Computed values

HCOOH* → CHOH* + O* on Mo(110) already carrying 10.7 × 10¹⁴ CO/cm², 1.12 nm² of surface per periodic cell
functional: rev-vdW-DF2
d_TS(O-C), breaking bond: 2.10 Å
imaginary frequency of the transition state (magnitude, rigid slab): 192 cm⁻¹
total net Bader charge of the adsorbed species in the TS geometry: -0.95 e
ΔZPE‡ (forward): -0.10 eV